DFT results

| crystal | space group | case | theory | result |
|---|---|---|---|---|
| Rh3Cu | C2/m | - | DFT-LDA | density of states N(E) averaged over approximately EF ± 0.4 eV 1.470 states/eV per atom |
| Lu₅Si₃O | Fmmm | - | r2SCAN meta-GGA | density of states N(E) averaged over approximately EF ± 0.4 eV 0.559 states/eV per atom |
| Y₂Rh₂Zn | Immm | substitutional aluminum impurity at the zinc site, 25% Al | WC | density of states N(E) averaged over approximately EF ± 0.4 eV 0.534 states/eV per atom |
| Ti6VMoC4 | R3m | - | r2SCAN+SOC | density of states N(E) averaged over approximately EF ± 0.4 eV 0.708 states/eV per atom |
| WAl₅ | P6₃22 | - | rev-vdW-DF2 | density of states N(E) averaged over approximately EF ± 0.4 eV 0.189 states/eV per atom |
| Mn2PtNi5 | Pbam | neutral Pt-on-Mn antisite, 32-atom cell | optPBE-vdW | density of states N(E) averaged over approximately EF ± 0.4 eV 1.160 states/eV per atom; spin polarization near the Fermi level 4.03 %; M_tot per cell 34.13 Bohr magnetons; maximum local spin moment 3.230 Bohr magnetons |
| Ga₂AsSb | P2₁ | neutral gallium vacancy (next to 3 As, 2 Ga and 1 Sb), 32-atom cell | HSE06 hybrid DFT | density of states N(E) averaged over approximately EF ± 0.4 eV 0.327 states/eV per atom |
| L10 CoPt | P4/mmm | Mg substituting for Pt, 1 in 16 | r2SCAN meta-GGA | density of states N(E) averaged over approximately EF ± 0.4 eV 0.834 states/eV per atom; spin polarization near the Fermi level -65.73 %; M_tot per cell 38.33 Bohr magnetons; maximum local spin moment 2.166 Bohr magnetons |
| Hf₂Ge | I4/mcm | substitutional potassium impurity at the hafnium site, 1 in 16 | r2SCAN+SOC | density of states N(E) averaged over approximately EF ± 0.4 eV 0.598 states/eV per atom |
| Zr₅Te₄ | I4/m | substitutional tantalum impurity at the zirconium site (12-fold site), 4% Ta | HSE06 hybrid DFT | density of states N(E) averaged over approximately EF ± 0.4 eV 0.489 states/eV per atom |
| bcc Fe | Im-3m | Ta substituting for Fe, 12.5% Ta | DFT (PBEsol) | density of states N(E) averaged over approximately EF ± 0.4 eV 0.744 states/eV per atom; spin polarization near the Fermi level 10.28 %; M_tot per cell 14.02 Bohr magnetons; maximum local spin moment 2.386 Bohr magnetons |
| ScMnPt2 | P4/mmm | - | DFT (PBEsol) | density of states N(E) averaged over approximately EF ± 0.4 eV 0.483 states/eV per atom; spin polarization near the Fermi level -74.73 %; maximum local spin moment 3.659 Bohr magnetons |